Calculated properties

crystal & case & functional & remark & estimated outward kinetic energy of the ejected SiClO(OH) after a recoil of 17.84 eV [eV] \\
\hline
reconstructed a-SiO2 surface with OH, further modified with 1.4 HCl per nm² & recoil ejection of SiCl(OH) from the surface, SiCl(OH) launched as a whole along the outward normal, its Si having 2 bonds to surface O and lying 2.65 Å below the outermost atom, 1.45 nm² surface cell, T = 0 K & r2SCAN molecular dynamics & not checked against measurements; may be off, as the trajectory didn't conserve energy well; a learned potential made the glass & 0.14 \\